Computed values

crystal & symmetry & case & method & remark & surface formation energy [J/m2] \\
\hline
TiNb2Mo & Fm-3m & (110) surface, 6.8 Å film & optB88-vdW & doubtful: it includes the strain energy of another functional's geometry & 2.3 \\
Pb2CdS3 (100) surface & #71 & t_film = 4.0 Å & TPSS & doubtful: it includes the strain energy of another functional's geometry & 0.2 \\
Ti2Ag5 & I4/mmm & (110) surface, 6.1 Å film & r2SCAN+rVV10 & doubtful: it includes the strain energy of another functional's geometry & 1.7 \\
ScPtCu (100) surface & #107 & t_film = 5.0 Å & WC & - & 2.2 \\
MnAu3 (0001) surface & #194 & t_film = 11.7 Å & GGA-PBEsol & not the ground state & 1.1 \\
CrFe3Sb4 (10-10) surface & #164 & t_film = 6.8 Å & TM & doubtful: it includes the strain energy of another functional's geometry & 1.5 \\
Mn2Pt5Zn (100) surface & #55 & t_film = 13.6 Å & MACE-MPA-0 (machine-learned potential) & - & 1.9 \\
Hf3NbCN2 (010) surface & #44 & t_film = 9.0 Å & vdW-DF-cx & doubtful: it includes the strain energy of another functional's geometry & 1.9 \\